DFT results

formula & system & theory & Wiberg bond index (WBI) for the Ga-O bond to the departing group & IAO charge on the central Ga atom [e] & IAO-derived partial atomic charge on the O being displaced [e] & Wiberg index for the partially formed Ga-Cl bond \\
\hline
the first transition state in the aqueous cleavage of the Ga-O bond of GaCl2(H2O)-OGa(OH)2(H2O) (a cluster model of Ga2O3) by HCl & 3 further explicit waters, etchant at 1 mol/L, its parts already together, a path on which the metal first binds the new group; at this point: Ga-Cl forms & ωB97M-V/SMD//B3LYP-D4 & 0.47 & 0.97 & -0.81 & 0.32 \\